Task: estimate the r²SCAN result for orthorhombic SrCaCu intermetallic [Cmcm, #63].
Answer: field gradient Vzz (Sr) -1.34 ×10²¹ V/m², field gradient's asymmetry (Sr) 0.60, quadrupole coupling size (Sr) 9.89 MHz, highest NQR line (Sr) 1.60 MHz, field gradient Vzz (Ca) 1.60 ×10²¹ V/m² and field gradient's asymmetry (Ca) 0.84

Task: estimate the r²SCAN result for tetragonal K$_2$TlGaO$_4$ (potassium thallium gallium oxide) [I-4, #82].
Answer: field gradient Vzz (O) 8.98 ×10²¹ V/m², field gradient's asymmetry (O) 0.55, quadrupole coupling size (O) 5.56 MHz and highest NQR line (O) 1.58 MHz